Computed values

PBE run on Cs2CaZnBr6 in Fm-3m finished: GH = 10.53 GPa, E_Hill = 27.46 GPa, single-crystal elastic constant C11 = 35.62 GPa, single-crystal elastic constant C12 = 17.13 GPa, single-crystal elastic constant C44 = 11.49 GPa
CHGNet 0.3.0 (machine-learned potential) run on ruthenium tungsten oxide RuWO5 in Amm2 finished: GH = 50.63 GPa, E_Hill = 138.2 GPa, Poisson's ratio νH in the Hill approximation = 0.364, polycrystalline P-wave velocity = 6.089 km/s, polycrystalline transverse sound velocity = 2.813 km/s, θD^el = 395.9 K
PBE run on CsRbO6Cl2 in R3m finished: GH = 4.59 GPa, E_Hill = 11.75 GPa, single-crystal elastic constant C11 = 27.54 GPa, single-crystal elastic constant C12 = 10.61 GPa, single-crystal elastic constant C13 = 8.90 GPa, single-crystal elastic constant C33 = 5.91 GPa
LDA run on cesium cadmium mercury chloride Cs2CdHgCl6 in Fm-3m finished: GH = 12.27 GPa, E_Hill = 33.59 GPa, Poisson's ratio νH in the Hill approximation = 0.369, polycrystalline P-wave velocity = 3.498 km/s, polycrystalline transverse sound velocity = 1.596 km/s, θD^el = 177.9 K
AM05 run on mercury titanium nitride HgTiN2 in P3m1 finished: GH = 30.57 GPa, E_Hill = 85.30 GPa, single-crystal elastic constant C11 = 184.8 GPa, single-crystal elastic constant C12 = 121.2 GPa, single-crystal elastic constant C13 = 89.89 GPa
PET-OMAD-S (machine-learned potential) run on Bi2Sb2SeTe5 in Cm finished: GH = 16.24 GPa, E_Hill = 41.78 GPa
PET-OMat-S (machine-learned potential) run on intermetallic AgAl5 in P2/m finished: GH = 20.10 GPa, E_Hill = 55.69 GPa
MACE-MPA-0 (machine-learned potential) run on YMn6SnSi3Ge2 in P-6m2 finished: GH = 78.18 GPa, E_Hill = 191.2 GPa, ω_max(Γ) of the simulation cell = 344.7 cm⁻¹, energy relative to the composition-weighted average of YMn6Sn4Ge2 and YMn6Si4Ge2 in their P6/mmm forms = 48.54 meV per atom, Poisson's ratio νH in the Hill approximation = 0.223, polycrystalline P-wave velocity = 5.717 km/s
SevenNet-0 (machine-learned potential) run on intermetallic Co2Ni in P-3m1 finished: GH = 69.00 GPa, E_Hill = 182.9 GPa, single-crystal elastic constant C11 = 295.3 GPa, single-crystal elastic constant C12 = 141.9 GPa, single-crystal elastic constant C13 = 99.44 GPa, single-crystal elastic constant C33 = 297.5 GPa
PET-OMat-S (machine-learned potential) run on manganese iron boride MnFe3B2 in Fmm2 finished: GH = 125.8 GPa, E_Hill = 297.1 GPa, Poisson's ratio νH in the Hill approximation = 0.181, polycrystalline P-wave velocity = 6.567 km/s, polycrystalline transverse sound velocity = 4.098 km/s, θD^el = 645.8 K
PBE run on CuAu-ordered InGaP2 finished: GH = 39.20 GPa, E_Hill = 98.40 GPa, energy relative to the composition-weighted average of InP and GaP in their F-43m forms = 25.16 meV per atom, Poisson's ratio νH in the Hill approximation = 0.255, polycrystalline P-wave velocity = 5.237 km/s, polycrystalline transverse sound velocity = 3.003 km/s
PBEsol run on CdAsP in I212121 finished: GH = 23.99 GPa, E_Hill = 61.74 GPa, energy relative to the composition-weighted average of CdAs2 and CdP2 in their I4122 forms = 19.94 meV per atom, Poisson's ratio νH in the Hill approximation = 0.287, polycrystalline P-wave velocity = 3.912 km/s, polycrystalline transverse sound velocity = 2.139 km/s
MACE-MPA-0 (machine-learned potential) run on Lu3ScS4 in Pm-3m finished: GH = 49.43 GPa, E_Hill = 128.1 GPa, ω_max(Γ) of the simulation cell = 276.5 cm⁻¹, energy relative to the composition-weighted average of ScS and LuS in their Fm-3m forms = 11.06 meV per atom, Poisson's ratio νH in the Hill approximation = 0.295, polycrystalline P-wave velocity = 4.756 km/s
PET-OMAD-S+D3(BJ) (machine-learned potential) run on tungsten molybdenum silicide W2MoSi6 in C222 finished: GH = 149.4 GPa, E_Hill = 367.7 GPa, Poisson's ratio νH in the Hill approximation = 0.231, polycrystalline P-wave velocity = 6.863 km/s, polycrystalline transverse sound velocity = 4.061 km/s, θD^el = 571.4 K
PET-OMat-S+D3(BJ) (machine-learned potential) run on ZrSn3S8 in P2/m finished: GH = 22.63 GPa, E_Hill = 56.77 GPa, Poisson's ratio νH in the Hill approximation = 0.255
MACE-MPA-0 (machine-learned potential) run on Zn3CdSn2O8 in Pm finished: GH = 39.75 GPa, E_Hill = 108.4 GPa, ω_max(Γ) of the simulation cell = 675.8 cm⁻¹